Calculated properties

Task: estimate the DFT-r2SCAN result for O₆SnSr₂Zr (P2₁/c).
Answer: highest mode slope 6.2 cm-1/GPa, highest mode Gruneisen parameter 1.30, least Gruneisen parameter of modes from 50 cm-1 0.4 and bulk modulus 163 GPa